DFT-PBEsol run on pyrite-type Bi2Pt finished: density of states within about 0.4 eV of the Fermi level = 0.380 states/eV per atom
r2SCAN+rVV10 run on Nb8Te3 in R-3m finished: density = 8.610 g/cm³, mean distance to the nearest neighbour = 2.819 Å, lattice constant a = 3.292 Å, lattice constant c = 69.43 Å, mean distance from the Nb site to its first shell of neighbours = 2.815 Å
DFT-PBEsol run on GaAl3Cd2Te8 in C2, with the lattice vectors of Mg2Al3GaTe8 finished: hole mass (harmonic mean over directions) = 0.272 m_e
SevenNet-0 (machine-learned potential) run on ZrBiLaPbO6 in R3 finished: lowest optical phonon at the zone centre (negative if imaginary) = 68.43 cm⁻¹
r2SCAN+D3(BJ) run on TiTe2 in P63/mmc finished: density of states within about 0.2 eV of the Fermi level = 0.353 states/eV per atom, shear modulus (Hill average) = 17.48 GPa, Young's modulus (Hill average) = 44.75 GPa, energy relative to the octahedral (1T) structure = 112.6 meV/atom, Poisson's ratio (Hill average) = 0.280
hybrid DFT (HSE06) run on Al3Cd4AgBa2 in P-4m2 finished: density of states within about 0.2 eV of the Fermi level = 0.402 states/eV per atom
DFT (r2SCAN) run on Ru2Ba2O7 in Fd-3m, with the lattice vectors of Ca2Ru2O7 finished: density of states within about 0.4 eV of the Fermi level = 0.648 states/eV per atom
HSE06+D3(BJ) run on C6H4BCl3N2Se in C2/m, at 1.5 GPa (remark: doubtful) finished: hole mass (harmonic mean over directions) = 1.922 m_e
hybrid DFT (HSE06) run on Pd2AuSn in P4/mmm (remark: doubtful: it relaxed to a cell whose proportions differ from the given one's by over 8%) finished: elastic Debye temperature = 192.7 K
PET-OMat-S (machine-learned potential) run on PbCsBr3 in I4/mcm finished: formation energy = -1.45 eV/atom
HSE06+D3 run on C6H12N2PdS4 in P-1, -3% equibiaxial strain in (100) finished: longest distance from Pd to its first shell of neighbours = 2.329 Å, strain normal to the (100) plane = 4.484 %
DFT (r2SCAN) run on ZrCaN2 in I41/amd finished: theoretical band gap = 0.39 eV
DFT-PBEsol run on MnCu2I4 in Fmm2 (remark: doubtful) finished: hole mass (harmonic mean over directions) = 0.686 m_e
GLLB-SC run on Sn5GeN8 in R-3m finished: hole mass (harmonic mean over directions) = 0.962 m_e
DFT-PBEsol run on Sn4ZnCo2 in R-3m finished: volume = 18.7 Å³/atom
HSE06+D3(BJ) run on Al2NP in R3m finished: theoretical smallest direct gap = 0.318 eV
HSE06+BSE run on CaZn2O3 in Immm, at 20 GPa finished: refractive index at 589 nm with excitons = 2.054
DFT (r2SCAN) run on CuOF in Pna21 finished: magnetic moment = 0.17 μB/atom
DFT-PBEsol run on Hg5MgSeTe5 in P3m1, uniaxial strain ∥ [1-100]: -0.75% finished: energy relative to the unstrained cell = 0.166 meV/atom, uniaxial stress, positive in tension = -0.245 GPa
Stillinger-Weber (force field) run on Hg6SSeTe4 in P3m1 finished: bulk modulus = 47 GPa
DFT-PBEsol run on CaO2 in I4/mmm, at 4 GPa finished: theoretical smallest direct gap = 2.875 eV
DFT-PBEsol run on FePt2Ag in P4/mmm finished: magnetocrystalline anisotropy per volume (positive for an easy axis) = 11.12 MJ/m³, orbital moment of the most magnetic element = 0.054 μB, Poisson's ratio (Hill average) = 0.341, longitudinal speed of sound in a polycrystal = 4.355 km/s, transverse speed of sound in a polycrystal = 2.140 km/s, elastic Debye temperature = 293.1 K
PBEsol0 run on WMgBa2O6 in P4/mmm, 67% unlike-species pairs, P4/mmm ordering finished: theoretical band gap = 3.25 eV
DFT-PBEsol run on PdAg2O2 in Immm, -2% equibiaxial strain in (010) finished: lowest optical phonon at the zone centre (negative if imaginary) = 27.63 cm⁻¹